The reaction Mo(CO)6 → Mo(CO)5* + CO* at a full inhibitor layer of 2,2,6,6-tetramethyl-3,5-heptanedione (enol) (bound by Hthd → C11H19O2* + ½ H2; 1.3 per nm²) on bare W(110) (1.48 nm² cell, gas at 10 Pa) was studied in transition-state theory on rev-vdW-DF2//r²SCAN+rVV10 (remark: not checked against measurements; from a constrained structure, not a true saddle; the rate leaves out the wait in a deeper state, so may be far too fast; the top may be a constrained point on the way into the layer; with estimated vibrations), where its log10 of the reverse rate constant in s⁻¹ at 250 °C equals -26.0 and its log10 of the probability of reaction per gas-surface collision at 250 °C equals -15.2.
the gas-phase reaction Co(CH2CHCH2)(CO)3 → Co(CO)3 + CH2CHCH2 was studied in r²SCAN-D4//PBE0-D3(BJ) (remark: not checked against measurements), where its ΔH$_{r}$(T = 298 K) equals 236.2 kJ mol⁻¹.
Within rev-vdW-DF2, an ordered monolayer of the thiol C6HF5S (R-SH → RS* + ½ H2, R = pentafluorophenyl) on (111) face of bare copper (2.6 molecules per nm², 1 per cell) (remark: this kind of calculation missed its lab check; without the metal adatoms that real thiolates bind) is found to have a molecular layer thickness, taken as the vertical distance from the uncoated surface's top atom to the layer's top atom, H not counted of 5.5 Å.
A free-standing 1.32 nm diameter [100] nanowire of Nb in Im-3m (25 atoms per repeat, 300 K, current along the wire, by projection on atomic spheres) was studied in r²SCAN (remark: magnetic here, unlike the bulk, perhaps spuriously; functionals differ widely on its moments; the k-mesh may miscount a channel), where its proportion of the total ballistic conductance G$_{bal}$ on atoms with reduced coordination equals 73.0 %.
Mo(NMe2)4 adsorbed on amorphous Al2O3 with 7.2 OH per nm² (coverage 0.90 per nm², intact) was studied in r²SCAN+rVV10 (remark: not checked against measurements; one small patch, and a learned potential made the glass; the surface is metastable, as it has a lower form; at best metastable, as a reacted form is lower in r2SCAN+rVV10), where its adsorbate binding energy E$_{b}$ (more negative = stronger binding) equals -1.48 eV.
The reaction MoCl5 → MoCl4* + Cl* (opening one of the surface's Si-O bonds) on a-SiO$_{2}$ (4.1 Si-CH$_{3}$/nm²) (1.45 nm² cell, gas at 10 Pa) was studied in transition-state theory on r²SCAN+rVV10 (remark: this method missed its lab check on sticking probabilities; may include the release of crowding strain; one patch of a glass that a learned potential made; the product can fall back, so it assumes a further step that takes 1 s; the slab may have a lower form; with estimated vibrations), where its log10(r$_{net}$ / s⁻¹) per site at 150 °C, competing reactions neglected equals -27.5, its log10(r$_{net}$ / s⁻¹) per site at 250 °C, competing reactions neglected equals -24.6, its log10(r$_{net}$ / s⁻¹) per site at 350 °C, competing reactions neglected equals -22.7 and its log10(r$_{net}$ / s⁻¹) per site at 450 °C, competing reactions neglected equals -21.2.
oxygen-deficient Al-doped rutile TiO$_{2}$ (2 Ti-site Al and 1 O vacancy in 12 f.u.) (one quasi-random cell, stress-free, space group P1) was studied in r²SCAN+rVV10 (remark: not checked against measurements), where its average bond length d$_{av}$ of Ti equals 1.943 Å, its shortest Ti–X bond (X = any bonded atom) equals 1.759 Å, its effective coordination number (ECoN) of Ti equals 5.7, its largest titanium shift from the ideal position equals 0.31 Å, its average bond length d$_{av}$ of Al equals 1.851 Å and its shortest Al–X bond (X = any bonded atom) equals 1.795 Å.
Within r²SCAN on HSE06 geometries, arsenic at the oxygen position in wurtzite ZnO (charge 0, spin 1/2, about Cs symmetry, nucleus: O with 4 Zn at 1.97 to 1.99 Å, 3.33 Å from the atom with the most spin, mean of 2 alike) is found to have a ¹⁷O NQCC of -0.72 MHz and a Voronoi atomic spin population ρ of 0.036 electrons.
the decomposition of adsorbed HBr to Br and H adatoms on the Si-terminated (10$\bar{1}$1) face of hexagonal-phase MoSi$_{2}$ was studied in harmonic transition-state theory on optB88-vdW//rev-vdW-DF2 (remark: the same calculation in rev-vdW-DF2 missed its lab check on barriers), where its log₁₀ of the forward rate constant k$_{f}$ (s⁻¹) at 200 °C equals 11.3, its log₁₀ of the forward rate constant k$_{f}$ (s⁻¹) at 300 °C equals 11.3, its log₁₀ of the forward rate constant k$_{f}$ (s⁻¹) at 400 °C equals 11.4 and its log10 of the reactive sticking coefficient at 300 °C equals -0.5.
a single Rh adatom on a (1×1) Rh monolayer on Ir(111) was studied in r²SCAN+rVV10 (remark: this method missed its lab check on metal adatoms; the program warned about an electronic state; functionals disagree on its spin; the added element's arrangement is assumed), where its E$_{b}$ of the adatom relative to the free atom (negative = bound) equals -4.159 eV.
S on Si's site in diamond cubic Si in Fd-3m (in its lowest form at each charge) was studied in HSE, where its V$_{rel}$ (q = 0) equals -1.4 Å^3, its slope of the defect formation energy versus biaxial strain in the (001) plane (tensile positive) for charge state 0 equals 10 meV/% and its formation energy change per unit tensile strain under [110] uniaxial stress, defect charge 0 equals 5 meV/%.
Pca2₁ ZrO$_{2}$ with 3.12% Be on cation sites, compensated by vacancies on 1.56% of O sites (stress-free, one quasi-random Zr31BeO63 cell, uniform polarization reversal with oxygen crossing the cation planes, through Pbcm) was studied in r²SCAN+rVV10, where its mean displacement of the anion sublattice relative to the cation sublattice equals 0.747 Å and its average effective charge carried by an anion during switching equals -2.02 e.
dissociative electron attachment to gas-phase NbO(OH)2 yielding Nb(OH)2⁻ + O was studied in PBE0-D3(BJ)//ωB97X-D3(BJ) (remark: not checked against measurements), where its 0 K thermochemical threshold energy equals 6.81 eV.
Within B2GP-PLYP-D3(BJ)//ωB97X-D3(BJ), the reaction P(OH)(g) + e⁻ → P⁺(g) + OH(g) + 2e⁻ (remark: not checked against measurements) is found to have a 0 K thermochemical threshold energy of 14.05 eV.
Within r²SCAN+rVV10 on rescaled r²SCAN geometries, H at a vacancy trap site in Rh in Fm$\bar{3}$m, no. 225 (remark: not checked against measurements) is found to have a log10 of the vacancy concentration per host atom required to trap 50% of the H at 100 °C of -7.1, a log10 of the vacancy concentration per host atom required to trap 50% of the H at 400 °C of -4.2 and a log10 of the vacancy concentration per host atom required to trap 50% of the H at 800 °C of -2.9.
the reaction cyclo[CH(SiCl2)CHCHCHCH]* → (Cp)* + SiCl2* on Si-terminated ZrSi2(021) (axes c < a < b) was studied in rev-vdW-DF2 (remark: this method missed its lab check), where its activation energy (E$_{a}$) relative to the adsorbed reactant state equals 0.52 eV.
A surface Ru atom (bonded to 9 Ru, and to C of the adsorbate; 1.2 Å below the adsorbate-free surface's top heavy atom; one of 2 alike) beside reacted InMe3 (split into CH3In (on Ru) and 2 × CH3 (on Ru)) on 0.25 ML O(hcp)/Ru(0001)-(2×2) (coverage 0.99 per nm²) was studied in PBEsol ΔSCF on r²SCAN+rVV10 geometries (remark: its lab check passed, but had no case like this; other products may be lower), where its Ru 3d5/2 core-level binding energy (CLBE, Fermi-level reference, aligned to one measured peak) equals 279.66 eV and its Ru 3d5/2 relative binding energy (substrate line set to zero) equals -0.33 eV.
the gas-phase dissociative electron attachment e⁻ + Hf(OEt)3 → Hf(OEt)2⁻ + OEt was studied in ωB97M-V//ωB97X-D3(BJ) (remark: not checked against measurements; a structure keeps a stray imaginary mode), where its 0 K thermochemical threshold energy equals 4.62 eV.
the gas-phase reaction AlMeCl2(OMe2) → AlMeCl2 + Me2O was studied in CCSD(T)//PBE0-D3(BJ), where its BDE_298 equals 118.9 kJ mol⁻¹.
Within ωB97M-V/SMD//B3LYP-D4, the first transition state in the aqueous cleavage of the In-O bond of In(OH)2(H2O)-OIn(OH)2(H2O) (a cluster model of In2O3) by H2O2 (keeping its O-O bond) (3 further explicit waters, etchant at 1 mol/L, a path on which the metal first binds the new group; at this point: In-O forms) is found to have a WBI of the In–O bond to the leaving group of 0.40, a partial charge on the central In from IAO population analysis of 1.59 e, a leaving O atom charge (IAO) of -0.90 e and a Wiberg index for the partially formed In-O bond of 0.07.
Within ωB97X-D3(BJ), the gas-phase ligand exchange MoH2Cp2 + AlH3 → MoH3Cp + AlH2Cp is found to have a d(Mo–H) of the new bond in the first product of 1.71 Å, a Mo–H Mayer bond order in the first product (new bond) of 0.91, a Hirshfeld charge of Mo in the first product of 0.40 e, a d(Al–C) of the new bond in the second product of 2.23 Å, a Mayer bond order (MBO) of the newly formed Al–C bond in the second product of 1.88 and a Hirshfeld charge on Al in the second product of 0.40 e.
Within B2GP-PLYP-D3(BJ)//ωB97X-D3(BJ), the gas-phase dissociative electron attachment e⁻ + Mo(OMe) → Mo⁻ + OCH3 (remark: not checked against measurements) is found to have a 0 K thermochemical threshold energy of 2.57 eV.
Within r²SCAN on HSE06 geometries, interstitial H next to interstitial H in monoclinic ZrO2 in P21/c (charge -1, spin 1/2, about C1 symmetry, nucleus: Zr with 7 O at 2.05 to 2.28 Å, 5.72 Å from the atom with the most spin) (remark: not checked against measurements; this charge is never the stable one) is found to have a quadrupole interaction constant eQV_zz/h for zirconium-91 of -23.6 MHz.
Within harmonic transition-state theory on r²SCAN+rVV10//rev-vdW-DF2, AlBrCl* → AlCl* + Br* on the Al-terminated Al$_{3}$Ta(110) surface (remark: the same calculation in rev-vdW-DF2 missed its lab check on barriers) is found to have a log₁₀ of the forward rate constant k$_{f}$ (s⁻¹) at 200 °C of 5.4, a log₁₀ of the forward rate constant k$_{f}$ (s⁻¹) at 300 °C of 6.6, a log₁₀ of the forward rate constant k$_{f}$ (s⁻¹) at 400 °C of 7.5 and a 300 °C reverse rate constant per site at unit coverages, log10(k/s⁻¹) of 11.4.
Bis(ethylcyclopentadienyl)ruthenium adsorbed on a full inhibitor layer of HCOOH (bound by HCOOH → CHO2* + ½ H2; 5.6 per nm²) on bare (100) face of TiN (1.78 nm² cell) was studied in transition-state theory on rev-vdW-DF2//r²SCAN+rVV10 (remark: not checked against measurements; with estimated vibrations), where its Arrhenius desorption activation energy of the intact molecule at 250 °C equals 0.59 eV, its log10 of the molecular desorption rate constant in s⁻¹ at 150 °C equals 11.1 and its log10 of the molecular desorption rate constant in s⁻¹ at 250 °C equals 12.5.
Within ωB97X-D3(BJ), gaseous TaOBr⁻ (doublet, anion of: bromooxotantalum) is found to have a harmonic normal-mode frequency no. 1 of 3 counted from the lowest of 90 cm^-1, a harmonic normal-mode frequency no. 2 of 3 counted from the lowest of 213 cm^-1 and a harmonic normal-mode frequency no. 3 of 3 counted from the lowest of 970 cm^-1.
Within GGA-PBEsol, L12 Mg$_{3}$In in Pm$\bar{3}$m, no. 221 (r2SCAN structure) is found to have a Sharvin conductance per unit area through the (001) plane of 0.816 ×10¹⁵ S/m², a Sharvin conductance per unit area through the (110) plane of 0.837 ×10¹⁵ S/m² and a Sharvin conductance per unit area through the (111) plane of 0.829 ×10¹⁵ S/m².
the gas-phase reaction SnMe3I → SnMe2I + Me was studied in a collision-limit estimate on PBE0-D3(BJ) (remark: not checked against measurements), where its log10 of an upper bound on the high-pressure rate constant in s⁻¹ at 200 °C equals -11.7, its log10 of an upper bound on the high-pressure rate constant in s⁻¹ at 300 °C equals -6.4 and its log10 of an upper bound on the high-pressure rate constant in s⁻¹ at 400 °C equals -2.7.
The band of the C-H stretch of CH bonded to three C (5 modes per cell) at the reacting site before the step C-H* + MoO2Cl2 → C-MoO2Cl* + HCl on diamond(111), with one H on each top C atom (0.9 nm² cell) was studied in GGA-PBEsol, where its d$_{avg}$ of the bonds involved in the stretching mode equals 1.116 Å.
Gd-substituted m-phase ZrO$_{2}$ (P21/c) with a Gd cation fraction of 6.25% and a compensating O-vacancy fraction of 1.56% (clamped to the polar phase's (111) plane at +2% biaxial strain, in its own lowest orientation, one quasi-random Zr30Gd2O63 cell) was studied in DFT-LDA (remark: not checked against measurements), where its energy above the polar Pca2_1 film equals -1.3 meV per formula unit.
NF$_{3}$ on an unpassivated Ge(100) wafer surface, p(2×2) with buckled dimers (coverage 0.78 per nm², intact) was studied in r²SCAN+rVV10 (remark: at best metastable, as a reacted form is lower in r2SCAN+rVV10), where its total Bader charge summed over the adsorbate atoms, net of nuclear charge equals -0.02 e and its VL shift upon adsorption equals -0.17 eV.
Within r²SCAN, Re at the Σ5 (001) twist grain boundary in bcc Mo (one solute atom per 0.99 nm²) (remark: only its sign was checked against measurements) is found to have a Rice-Wang change in work of separation per solute atom, solute left in its as-cleaved position (negative if embrittling) of 0.40 eV and a Δ(2γ_int), solute left at its as-cleaved site of 0.06 J m-2.